With optB88-vdW//r2SCAN+rVV10, we obtain for the reaction [C2H3O2]* + Hf(MeCp)2Me(OMe) → Me* + [C2H3O2]Hf(MeCp)2(OMe)* (Hf(MeCp)2Me(OMe) = methoxo(methyl)bis(methylcyclopentadienyl)hafnium) at a full inhibitor layer of acetic acid (bound by AcOH → C2H3O2* + ½ H2; 6.7 per nm²), less one molecule per cell, on Cu(111) (clean surface) (supercell area of 1.48 nm²) (remark: not checked against measurements; an unconfirmed saddle) an apparent activation energy relative to the separated reactants of 0.50 eV and an activation energy E_a referenced to the adsorbed state of 1.40 eV.
Calculations on the reaction MoCl5 → MoCl4* + Cl* at a full inhibitor layer of thiophene (bound by thiophene → C4H4S*; 2.6 per nm²), less one molecule per cell, on Mo(110) (clean surface) (lateral cell area 1.54 nm², under 10 Pa of gas) with transition-state theory on r2SCAN+rVV10 (remark: not checked against measurements; an upper limit; with estimated vibrations) yield a log10(net TOF / s⁻¹) at 250 °C, without competing reactions of 4.1, a log10(net TOF / s⁻¹) at 400 °C, without competing reactions of 4.1 and a log10(net TOF / s⁻¹) at 550 °C, without competing reactions of 4.0.
With RPBE//PBE0-D3(BJ), we obtain for the gas-phase reaction Al(CH3CH(CH2)CH3)2(hfac) → AlH(CH3CH(CH2)CH3)(hfac) + CH3C(CH2)CH3 (hfac: hexafluoroacetylacetonate) (remark: the same calculation in ωB97M-V missed its lab check on main-group barriers) a ΔH‡_298 (single step) of 166.4 kJ/mol.
Calculations on the reaction Al(CH3CH(CH2)CH3)2I* → Al(CH3CH(CH2)CH3)I* + CH3CH(CH2)CH3* on Al/Sc-terminated Al3Sc(111) with rev-vdW-DF2 (remark: this method puts whole depositions too far uphill; an adsorbate has partly split) yield a ΔE of reaction with adsorbates at infinite separation of -0.03 eV.
With HSE06 on r2SCAN geometries, we obtain for an O atom (bonded to 3 In and 1 Ga; 3.74 Å from the defect) at interstitial H (charge -1; as a hydroxyl; nearest metals Ga at 2.4 Å, Ga at 2.5 Å, Zn at 2.8 Å, Ga at 2.9 Å and Ga at 3.1 Å) in amorphous InGaZnO4 (remark: such values missed their lab check; a learned potential made the glass; metals trap two of the electrons, and in HSE06 such forms are almost never as stable as charge +1; the sign means little, as η is near 1) a NQCC C_Q for ¹⁷O of -1.93 MHz.
With detailed balance with unit sticking on r2SCAN+rVV10//rev-vdW-DF2, we obtain for SiH4 on Si-terminated Mo3Si(110) (remark: the same calculation in rev-vdW-DF2 missed its lab check on binding energies) a base-10 logarithm of the desorption rate constant in s⁻¹ at 200 °C of 0.7, a base-10 logarithm of the desorption rate constant in s⁻¹ at 300 °C of 3.4 and a base-10 logarithm of the desorption rate constant in s⁻¹ at 400 °C of 5.3.
Calculations on HfOsSi (Ima2) (r2SCAN structure, axes c < a < b) with LAK + Boltzmann transport with a constant mean free path (remark: the same calculation in r2SCAN missed its lab check; so anisotropic that a polycrystal's value can lie far from the mean) yield a low-field ordinary Hall constant at 295 K for a field applied along the a direction (positive if hole-like) of 12.5 ×10⁻¹⁰ m³/C, an ordinary R_H at 295 K (H ∥ b, low-field limit, negative if electron-like) of 6.52 ×10⁻¹⁰ m³/C, an ordinary Hall resistivity per unit field ρ_H/B at 295 K for weak B along c (negative for electron-like conduction) of -3.40 ×10⁻¹⁰ m³/C and an ordinary Hall effect (OHE) coefficient averaged over orientations at 295 K (weak field, negative for electrons) of 5.22 ×10⁻¹⁰ m³/C.
With rev-vdW-DF2, we obtain for the sublimation Cu2(C11H23N2O)2(s) → Cu2(C11H23N2O)2(g) (C11H23N2O has SMILES CC(C)N=C([N-]C(C)C)OC(C)(C)C) (molecular solid, Pbca (No. 61), 4 formula units per unit cell) (remark: this method missed its lab check on differences between like compounds; probably too high, as the crystal has no thermal expansion or disorder) a molar entropy of sublimation at T = 298 K and p = 1 bar of 296 J/(mol K).
With LAK on r2SCAN geometries, we obtain for an In atom (bonded to 4 O and 1 H; to 5 O without the defect; 2.15 Å from the defect) at an O vacancy holding one H (charge +1; as H on metal; the missing O was bonded to 1 In and 3 Zn; nearest metals Zn at 1.9 Å, Zn at 2.0 Å, In at 2.4 Å, Zn at 2.8 Å and Zn at 3.1 Å) in In-Zn-O in the amorphous phase (In:Zn at. ratio 1:5) (remark: such values missed their lab check, which had only other elements; a learned potential made the glass) a ¹¹⁵In NQCC (C_Q) of 224 MHz.
With r2SCAN ΔSCF on r2SCAN+rVV10 geometries, we obtain for a surface Al atom (bonded to 5 O; 2.0 Å below the adsorbate-free surface's top heavy atom) beside reacted Ta(NMe2)5 (turned into C10H31N5Ta (with H from the slab, on O)) on amorphous Al2O3 with a surface OH density of 7.2 nm⁻² (θ = 0.45 nm⁻²) (remark: its lab check passed, but had no case like this; one small patch, and a learned potential made the glass; the surface is metastable, as it has a lower form; its calibration, in a metal, may not carry over; other products may be lower) an Al 2p3/2 core-electron binding energy (CEBE) from the adsorbate-free substrate's vacuum level on a scale anchored to one measured line of 79.59 eV.
Calculations on interstitial hydrogen near the Si(001)/SiO2 interface (model 3) (5.6 Å into the amorphous SiO2 from interface 1, bonded to 1 O at charge +1, bonded to 1 Si at charge -1, Fermi level at the VBM of Si, against H2 molecules) with HISS (remark: one site in one model; not checked against measurements) yield a formation energy of the +1 charge state of 0.68 eV.
With rev-vdW-DF2, we obtain for an adatom of H on free-standing monolayer WS2 (2H) under 2% biaxial compression a most stable charge state for E_F at midgap of 0.00 e.
Calculations on SrAu5 (P6/mmm) (averaged over orientations, single crystal with fully diffuse surfaces) with PBEsol + a Boltzmann size-effect model (remark: not checked against measurements; its bulk resistivity comes from a calculation that missed its lab check) yield a thin-film resistivity at 295 K and 5 nm thickness of 30.8 μΩ cm, a thin-film resistivity at 295 K and 10 nm thickness of 22.9 μΩ cm, a thin-film resistivity at 295 K and 20 nm thickness of 18.6 μΩ cm and a thin-film resistivity at 295 K and 50 nm thickness of 16.0 μΩ cm.
With HSE06 on r2SCAN geometries, we obtain for the 3C polytype of SiC (F-43m) with gallium substituting for 3.7% of the carbon at a dopant density of 1.8×10²¹ cm⁻³ (non-SOC calculation, ordered array of neutral impurities, host at its undoped r2SCAN lattice constants) (remark: not checked against measurements) a total moment μ_tot per dopant of 1 μ_B, an on-site magnetic moment of gallium of 0.25 μ_B and a magnetic moment on the ligands of Ga of 0.20 μ_B.
Calculations on the point defect Ta_{i} in 4H-silicon carbide (total magnetic moment 1 μB for q = +2 and 0 μB for q = +1) with r²SCAN (remark: other motions may carry the capture; such barriers missed their lab check, and real ones can be far lower) yield a Marcus barrier height for electron trapping at the defect with charge +2 of 0.89 eV.
With r²SCAN, we obtain for the 16 O atoms (those within 4 Å of the defect) at an O vacancy holding two H (charge 0; as two H on metals; the missing O was bonded to 2 In and 2 Zn; nearest metals Zn at 1.9 Å, In at 2.1 Å, In at 2.2 Å, Zn at 3.0 Å and Zn at 3.3 Å) in amorphous In-Zn oxide (In:Zn = 1:2) (remark: not checked against measurements; a learned potential made the glass) a mean initial-state ΔE_B(O 1s) relative to the same atoms with no defect of -0.03 eV.